DFT results

We ran PET-OMAD-S (machine-learned potential) on TlSe-type InGaSe2 [I4/mcm] and found that its minimum optical phonon frequency ω_min at the Γ point (imaginary modes negative) is -43.19 1/cm.

We ran LDA on Ti2MoRu [Fm-3m] and found that its elastic stiffness constant C44 is 60.96 GPa, its Poisson's ratio (Voigt–Reuss–Hill average) is 0.344, its longitudinal wave velocity of the polycrystalline aggregate is 6.195 km s⁻¹, its aggregate shear-wave velocity V_S is 3.022 km s⁻¹ and its Debye temperature from elastic wave velocities is 416.9 K.

We ran LDA on rhombohedral WSTe [R3m] and found that its cell volume per atom is 20 Å³/atom.

When triclinic Bi4MgO8 [P-1] ((001) in-plane biaxial strain of +2%) is calculated with GW (G0W0@HSE06), the theoretical minimum vertical band gap is 2.589 eV.

When hexagonal ScYO3 [P6_3/mmc] is calculated with SCAN+rVV10, the relative total energy (Pnma phase taken as zero) is 31.51 meV/atom.

We ran N12 on HfVTi2N4 [I4/mmm] (remark: not the ground state; doubtful) and found that its theoretical band-gap energy is 0.0 eV.

When tetragonal TiNbGe [I4/mmm] (same cell size and shape as NbNiGe) is calculated with r²SCAN, the ρλ figure of merit for c-axis transport is 14.40 10⁻¹⁶ Ω m².

We ran PBEsol on tetragonal HfGeO4 [I4_1/amd] and found that its hole effective mass (harmonic mean over directions) is 2.378 m_0, its Voigt–Reuss–Hill shear modulus is 89.65 GPa, its Hill-averaged Young's modulus is 235.8 GPa, its elastic stiffness constant C11 is 374.6 GPa, its elastic stiffness constant C12 is 80.57 GPa and its elastic stiffness constant C13 is 143.2 GPa.